Relaxed structures from a DFT study of interstitial F at the In core of the 90° Shockley partial in InP (F-43m)

They can include metastable forms and reference structures, such as a clean host or a free molecule. Learned potentials proposed many of the starting structures, and made any amorphous part.

The defect in the dipole's cell (FIn288P288, charge -1), relaxed in r2SCAN:
577
Lattice="20.4103 -20.5032 0.021 22.9027 20.5032 -0.0398 0 0 16.707" pbc="T T T"
P 21.231 -17.515 0.041
In 23.617 -16.647 0.034
P 16.28 -14.086 0.031
P 23.516 -14.09 0.015
In 18.697 -13.236 0.024
P 11.413 -10.665 0.033
P 18.674 -10.673 0.014
In 13.839 -9.805 0.011
In 21.087 -9.821 0.006
P 21.134 -7.26 0.001
In 8.947 -6.377 0.022
In 16.33 -6.399 0.002
In 30.711 -6.428 -0.003
P 37.69 -3.915 0.011
P 8.853 -3.814 0.017
In 3.967 -2.996 0.031
P 19.371 -0.453 -0.005
P 39.773 -0.447 -0.003
In 8.206 0.467 0.024
P 36.89 2.938 0.031
P 15.021 3.11 -0.009
In 17.398 3.912 -0.008
In 39.296 3.853 0.011
P 24.602 6.426 -0.015
P 31.886 6.356 0.024
P 17.448 6.453 -0.007
In 34.308 7.25 0.006
In 19.84 7.297 -0.012
In 27.026 7.266 -0.012
P 19.838 9.845 -0.002
P 27.052 9.829 -0.007
In 15.048 10.645 0.013
In 22.238 10.694 -0.007
In 29.473 10.68 0.003
P 22.182 13.247 0.002
P 29.437 13.247 -0.009
In 17.391 14.047 -0.003
In 24.586 14.096 -0.005
P 24.462 16.651 -0.004
In 19.638 17.499 -0.001
P 3.564 -0.453 0.119
In 1.154 0.438 0.078
In 31.888 3.768 0.064
P 15.005 13.186 0.055
In 33.201 -3.08 0.221
In 14.569 0.6 0.213
P 33.943 -0.613 0.838
In 12.086 0.59 1.522
P 35.969 -0.615 1.806
P 29.997 -0.497 1.917
In 12.672 -6.312 2.045
P 27.217 -3.867 2.043
P 12.76 -3.73 1.951
In 29.617 -3.04 2.042
P 22.944 -0.427 2.043
In 25.388 0.446 1.959
P 11.445 3.034 2.037
P 25.713 2.993 2.041
In 28.174 3.816 2.041
In 9.07 7.29 2.037
P 17.629 -17.505 2.132
In 20.032 -16.647 2.127
P 19.911 -14.091 2.11
P 27.088 -14.053 2.073
In 15.022 -13.272 2.118
In 22.313 -13.238 2.102
P 15.031 -10.688 2.107
P 22.283 -10.682 2.091
P 29.451 -10.679 2.071
In 31.864 -9.898 2.076
In 10.213 -9.767 2.125
In 17.457 -9.828 2.104
In 24.681 -9.817 2.087
P 31.843 -7.368 2.069
P 17.512 -7.259 2.104
P 24.716 -7.265 2.077
P 10.228 -7.176 2.11
In 19.938 -6.406 2.09
In 27.119 -6.423 2.066
P 5.231 -3.82 2.129
P 20.092 -3.845 2.091
In 36.508 -3.124 2.116
In 22.517 -2.966 2.061
In 7.651 -2.917 2.148
In 15.287 -2.931 2.065
P 15.919 -0.444 2.126
In 18.291 0.434 2.106
In 40.845 0.445 2.11
P 4.402 2.979 2.09
P 18.519 2.99 2.081
In 35.541 3.708 2.097
In 6.755 3.909 2.059
In 20.912 3.866 2.076
In 13.806 3.951 2.055
P 35.503 6.315 2.084
P 21.007 6.423 2.081
P 28.245 6.389 2.067
P 13.852 6.479 2.079
In 30.679 7.238 2.113
In 16.257 7.275 2.084
In 23.412 7.283 2.079
P 16.247 9.814 2.097
P 23.437 9.841 2.086
P 30.704 9.823 2.092
In 18.635 10.681 2.092
In 25.849 10.694 2.086
P 18.574 13.23 2.104
P 25.812 13.257 2.088
In 20.963 14.092 2.09
In 28.228 14.12 2.089
P 20.828 16.645 2.094
In 23.215 17.508 2.079
P 22.847 20.056 2.086
In 34.226 -6.542 2.193
P 7.277 -0.369 2.235
In 4.818 0.437 2.161
P 33.023 2.881 2.209
P 34.162 -4.014 2.343
In 32.312 0.402 2.521
P 12.345 -0.431 3.891
In 28.817 0.417 3.978
P 30.622 -4.088 4.111
P 23.669 -3.85 4.147
In 26.076 -2.991 4.126
In 11.643 -2.895 4.104
P 26.43 -0.445 4.096
P 39.544 -0.439 4.107
In 37.051 0.407 4.114
P 29.354 2.939 4.15
P 14.938 2.974 4.124
In 10.277 3.943 4.13
In 24.52 3.853 4.14
P 10.265 6.479 4.122
P 21.23 -17.52 4.211
In 23.623 -16.661 4.201
P 16.268 -14.107 4.201
P 23.504 -14.107 4.189
In 18.684 -13.251 4.195
In 25.896 -13.248 4.179
P 11.418 -10.682 4.204
P 18.67 -10.689 4.186
P 25.848 -10.701 4.173
In 28.246 -9.875 4.164
In 13.831 -9.776 4.188
In 21.082 -9.834 4.179
P 21.131 -7.275 4.172
P 28.237 -7.339 4.158
P 13.859 -7.187 4.166
In 30.653 -6.604 4.163
In 16.309 -6.37 4.189
In 23.536 -6.405 4.162
In 9.028 -6.246 4.203
P 37.661 -3.879 4.244
P 16.431 -3.804 4.195
P 9.067 -3.635 4.205
In 3.929 -2.993 4.201
In 18.9 -2.965 4.175
P 3.539 -0.448 4.179
P 19.368 -0.433 4.231
In 1.124 0.43 4.19
In 14.741 0.403 4.208
In 21.8 0.44 4.164
P 22.097 2.991 4.155
P 36.84 2.965 4.173
P 7.891 3.1 4.153
In 17.326 3.842 4.161
In 39.272 3.831 4.164
P 17.414 6.399 4.174
P 24.622 6.417 4.157
P 31.873 6.361 4.222
In 34.309 7.228 4.179
In 12.662 7.291 4.166
In 19.808 7.268 4.17
In 27.045 7.27 4.158
P 12.644 9.823 4.161
P 19.821 9.823 4.181
P 27.082 9.842 4.166
In 15.054 10.618 4.195
In 22.22 10.685 4.174
In 29.504 10.721 4.178
P 15.019 13.147 4.238
P 22.164 13.24 4.181
P 29.51 13.306 4.168
In 17.375 14.075 4.198
In 24.567 14.092 4.172
P 24.432 16.647 4.17
In 19.605 17.524 4.169
In 31.846 3.781 4.287
In 32.917 -3.145 4.411
In 8.385 0.584 4.378
P 32.198 -0.657 4.926
In 10.859 0.586 5.677
P 30.159 -0.671 5.858
In 27.095 -6.463 6.25
P 27.154 -3.912 6.224
In 29.554 -3.161 6.184
In 22.526 -2.978 6.245
P 36.045 -0.454 6.248
P 22.959 -0.441 6.245
In 40.753 0.422 6.22
In 25.369 0.45 6.226
P 11.449 3.035 6.186
P 25.7 2.996 6.237
In 20.904 3.847 6.24
In 28.148 3.837 6.227
In 13.838 3.865 6.226
P 13.844 6.416 6.236
In 9.067 7.273 6.221
In 23.411 7.266 6.244
In 28.212 14.092 6.248
P 22.803 20.067 6.208
P 17.587 -17.519 6.297
In 19.997 -16.666 6.289
P 19.892 -14.106 6.285
P 27.083 -14.07 6.277
In 22.297 -13.254 6.275
In 15.061 -13.235 6.294
P 15.047 -10.661 6.272
P 22.267 -10.696 6.271
P 29.445 -10.692 6.254
In 31.852 -9.885 6.274
In 10.219 -9.781 6.294
In 17.471 -9.821 6.274
In 24.665 -9.835 6.258
P 31.829 -7.357 6.275
P 17.525 -7.259 6.262
P 24.69 -7.284 6.254
P 10.231 -7.188 6.286
In 34.221 -6.528 6.335
In 19.948 -6.407 6.261
In 12.668 -6.306 6.277
P 5.2 -3.855 6.272
P 20.101 -3.852 6.25
P 12.741 -3.718 6.285
In 36.437 -2.988 6.318
In 7.605 -2.93 6.265
In 15.25 -2.916 6.305
P 6.994 -0.438 6.287
In 4.625 0.425 6.294
In 18.139 0.436 6.307
P 4.385 2.981 6.273
P 18.497 2.981 6.25
In 35.626 3.82 6.304
In 6.754 3.888 6.26
P 21.003 6.407 6.252
P 28.241 6.402 6.253
P 35.55 6.394 6.27
In 16.237 7.26 6.265
In 30.674 7.253 6.303
P 16.238 9.804 6.289
P 23.433 9.826 6.255
P 30.702 9.832 6.272
In 18.623 10.683 6.268
In 25.845 10.674 6.253
P 18.563 13.233 6.288
P 25.799 13.235 6.253
In 20.948 14.106 6.263
P 20.806 16.66 6.263
In 23.193 17.52 6.251
P 34.142 -4.009 6.421
P 15.677 -0.381 6.426
P 33.19 2.967 6.362
In 33.624 0.453 6.697
P 10.583 -0.43 8.067
In 29.181 0.396 8.14
P 26.657 -0.443 8.228
In 25.88 -13.214 8.345
P 25.852 -10.673 8.348
In 28.259 -9.858 8.344
P 28.257 -7.317 8.342
P 13.89 -7.231 8.341
In 23.538 -6.401 8.347
P 30.653 -3.969 8.316
P 16.485 -3.847 8.347
P 23.687 -3.841 8.335
In 18.932 -2.987 8.347
In 26.1 -2.965 8.32
In 11.266 -2.907 8.271
P 19.387 -0.455 8.333
P 39.665 -0.436 8.345
In 1.064 0.423 8.35
In 8.191 0.426 8.342
In 21.789 0.443 8.316
P 7.944 2.991 8.328
P 22.084 2.992 8.332
P 29.411 2.951 8.283
P 15.019 3.102 8.334
In 10.304 3.904 8.273
In 17.394 3.909 8.342
In 24.506 3.86 8.325
P 10.262 6.443 8.303
P 24.607 6.417 8.338
In 12.665 7.258 8.321
In 19.835 7.295 8.34
In 27.032 7.254 8.345
P 12.65 9.793 8.329
P 27.055 9.818 8.347
In 22.232 10.695 8.342
P 22.17 13.249 8.345
P 29.437 13.237 8.346
In 24.572 14.094 8.339
P 24.44 16.648 8.33
P 21.206 -17.523 8.377
In 23.594 -16.659 8.367
P 16.272 -14.103 8.385
P 23.499 -14.104 8.363
In 18.684 -13.247 8.378
P 11.417 -10.681 8.389
P 18.668 -10.682 8.368
In 13.838 -9.807 8.369
In 21.08 -9.827 8.36
P 21.129 -7.266 8.356
In 30.655 -6.499 8.355
In 8.947 -6.381 8.373
In 16.332 -6.402 8.356
P 37.625 -3.855 8.408
P 8.849 -3.821 8.365
In 3.945 -3.005 8.364
P 3.475 -0.47 8.366
In 37.187 0.34 8.433
P 36.858 2.927 8.374
In 31.895 3.76 8.442
In 39.259 3.829 8.361
P 31.889 6.35 8.387
P 17.444 6.45 8.352
In 34.318 7.227 8.374
P 19.834 9.844 8.352
In 15.039 10.655 8.374
In 29.475 10.671 8.364
P 14.985 13.194 8.423
In 17.351 14.105 8.367
In 19.584 17.522 8.353
In 33.001 -3.065 8.494
In 14.568 0.591 8.555
P 33.657 -0.706 8.877
In 12.086 0.596 9.847
P 12.749 -3.712 10.293
In 25.414 0.434 10.317
P 27.082 -14.057 10.423
P 22.278 -10.688 10.446
P 29.456 -10.697 10.429
In 31.865 -9.888 10.432
In 24.675 -9.824 10.44
P 31.852 -7.359 10.425
P 24.705 -7.273 10.434
In 19.939 -6.405 10.446
In 27.107 -6.432 10.426
In 12.668 -6.299 10.395
P 27.197 -3.88 10.414
P 20.097 -3.844 10.446
In 22.525 -2.966 10.421
In 29.594 -3.044 10.41
In 15.285 -2.936 10.414
P 15.955 -0.456 10.446
P 29.985 -0.512 10.35
P 22.96 -0.428 10.398
In 4.653 0.419 10.419
In 18.319 0.435 10.445
In 40.852 0.429 10.425
P 4.379 2.976 10.431
P 11.46 3.035 10.351
P 18.522 2.99 10.429
P 25.723 2.985 10.398
In 28.188 3.801 10.398
In 6.734 3.908 10.368
In 20.916 3.864 10.424
In 13.821 3.953 10.398
P 21.009 6.419 10.429
P 28.252 6.377 10.423
P 13.849 6.48 10.431
In 9.075 7.267 10.393
In 16.253 7.283 10.439
In 23.412 7.28 10.427
P 23.433 9.838 10.433
In 18.629 10.691 10.439
In 25.844 10.688 10.433
P 18.567 13.237 10.441
P 25.798 13.248 10.432
In 20.955 14.098 10.434
In 28.212 14.103 10.436
P 20.822 16.646 10.424
In 23.205 17.507 10.417
P 22.86 20.056 10.414
P 17.613 -17.516 10.479
In 20.011 -16.657 10.47
P 19.908 -14.099 10.461
In 15.02 -13.281 10.475
In 22.307 -13.244 10.451
P 15.034 -10.693 10.461
In 10.216 -9.775 10.478
In 17.457 -9.829 10.458
P 17.513 -7.259 10.459
P 10.229 -7.182 10.461
In 34.216 -6.442 10.543
P 5.201 -3.84 10.471
In 7.626 -2.97 10.489
In 36.478 -2.881 10.503
P 7.088 -0.441 10.454
P 36.025 -0.401 10.543
In 35.574 3.655 10.49
P 35.513 6.285 10.451
In 30.69 7.221 10.482
P 16.242 9.822 10.455
P 30.707 9.81 10.452
P 34.147 -3.916 10.624
P 33.055 2.835 10.561
In 32.397 0.313 10.781
P 12.44 -0.438 12.246
In 28.821 0.42 12.376
In 37.407 0.413 12.439
In 10.316 3.872 12.448
In 23.609 -16.659 12.548
P 23.504 -14.106 12.54
In 18.703 -13.237 12.549
In 25.891 -13.242 12.525
P 18.679 -10.677 12.542
P 25.854 -10.695 12.525
In 28.255 -9.872 12.514
In 13.83 -9.775 12.537
In 21.089 -9.826 12.535
P 21.135 -7.269 12.529
P 28.249 -7.335 12.513
P 13.857 -7.185 12.513
In 30.662 -6.583 12.512
In 16.308 -6.368 12.542
In 23.54 -6.4 12.52
In 9.025 -6.251 12.55
P 30.648 -4.068 12.475
P 37.695 -3.871 12.539
P 16.431 -3.802 12.546
P 23.675 -3.846 12.513
P 9.066 -3.634 12.544
In 18.9 -2.962 12.526
In 26.084 -2.989 12.501
In 11.647 -2.883 12.457
P 3.54 -0.448 12.54
P 26.43 -0.444 12.476
In 1.125 0.429 12.533
In 14.833 0.405 12.531
In 21.802 0.441 12.511
P 29.366 2.939 12.517
P 14.948 2.98 12.475
P 22.097 2.992 12.506
P 7.874 3.162 12.511
In 17.337 3.848 12.511
In 24.52 3.855 12.488
In 39.3 3.856 12.531
P 10.259 6.424 12.481
P 17.418 6.403 12.523
P 24.621 6.419 12.506
In 34.315 7.219 12.527
In 12.65 7.285 12.515
In 19.813 7.268 12.516
In 27.044 7.273 12.504
P 12.64 9.82 12.517
P 19.824 9.821 12.521
P 27.08 9.845 12.515
In 15.043 10.647 12.543
In 22.221 10.685 12.521
In 29.503 10.722 12.528
P 22.165 13.239 12.522
P 29.504 13.308 12.518
In 17.383 14.092 12.536
In 24.565 14.091 12.519
P 24.428 16.646 12.513
In 19.649 17.519 12.53
P 21.219 -17.522 12.559
P 16.293 -14.086 12.557
P 11.419 -10.687 12.559
In 3.924 -2.999 12.55
P 19.37 -0.431 12.583
P 39.827 -0.438 12.574
In 7.722 0.669 12.604
P 36.906 2.965 12.577
In 31.883 3.717 12.642
P 31.889 6.319 12.585
P 15.015 13.182 12.576
In 32.95 -3.107 12.731
F 9.684 0.159 13.039
P 32.287 -0.621 13.366
P 30.218 -0.634 14.247
In 11.383 0.571 14.289
In 29.609 -3.119 14.548
P 36.242 -0.464 14.537
P 19.912 -14.091 14.642
P 27.082 -14.042 14.632
In 15.071 -13.224 14.641
In 22.314 -13.241 14.633
P 15.051 -10.653 14.624
P 22.281 -10.684 14.625
P 29.458 -10.686 14.604
In 31.861 -9.863 14.628
In 10.216 -9.775 14.641
In 17.475 -9.815 14.627
In 24.679 -9.82 14.611
P 17.525 -7.254 14.616
P 24.71 -7.269 14.609
P 31.852 -7.329 14.626
P 10.227 -7.181 14.637
In 19.948 -6.403 14.615
In 27.116 -6.443 14.602
In 12.669 -6.312 14.626
P 27.205 -3.892 14.591
P 5.203 -3.846 14.627
P 20.096 -3.847 14.605
P 12.745 -3.721 14.633
In 7.622 -2.951 14.606
In 22.519 -2.974 14.6
In 36.53 -3.011 14.625
P 22.936 -0.436 14.604
In 25.339 0.464 14.576
In 40.956 0.455 14.639
P 4.377 2.986 14.626
P 18.498 2.985 14.605
P 25.695 3.007 14.59
P 11.461 3.078 14.566
In 6.731 3.925 14.645
In 13.873 3.888 14.582
In 20.906 3.852 14.591
In 28.141 3.857 14.569
P 13.848 6.43 14.587
P 21.004 6.412 14.602
P 28.236 6.418 14.604
P 35.558 6.41 14.63
In 30.676 7.25 14.64
In 9.077 7.273 14.572
In 16.245 7.27 14.611
In 23.411 7.271 14.594
P 16.241 9.813 14.628
P 23.432 9.831 14.606
P 30.702 9.831 14.622
In 18.634 10.672 14.612
In 25.845 10.68 14.603
P 18.585 13.217 14.614
P 25.799 13.242 14.604
In 20.97 14.091 14.619
In 28.212 14.099 14.6
P 20.848 16.641 14.62
In 23.23 17.513 14.616
P 22.955 20.069 14.631
P 17.626 -17.505 14.669
In 20.028 -16.648 14.656
In 34.243 -6.492 14.686
In 15.256 -2.911 14.657
P 6.963 -0.45 14.715
In 4.573 0.426 14.691
In 18.149 0.44 14.666
In 35.672 3.843 14.651
P 34.2 -3.953 14.764
P 15.687 -0.374 14.785
P 33.248 2.923 14.751
In 33.912 0.432 15.066
P 10.584 -0.468 16.464
In 29.121 0.434 16.456
In 11.285 -2.956 16.637
P 26.625 -0.43 16.576
In 37.37 0.393 16.613
P 29.399 2.976 16.63
In 25.893 -13.187 16.713
P 25.876 -10.644 16.702
In 28.284 -9.818 16.69
P 28.308 -7.267 16.691
P 13.89 -7.232 16.693
In 23.544 -6.396 16.697
P 30.79 -3.868 16.676
P 16.481 -3.843 16.702
P 23.69 -3.836 16.686
In 18.926 -2.985 16.701
In 26.101 -2.958 16.663
In 21.77 0.451 16.675
P 7.944 3.02 16.688
P 22.078 2.998 16.687
In 10.308 3.92 16.678
In 24.499 3.87 16.675
P 10.268 6.455 16.661
In 12.672 7.263 16.679
P 12.654 9.797 16.679
